{"compound": "Sc2In2GaN5", "space_group": "No. 160", "system": "(0001) biaxial strain, ε = -1%", "method": "DFT-PBEsol", "V/N [Å^3/atom]": 11.2}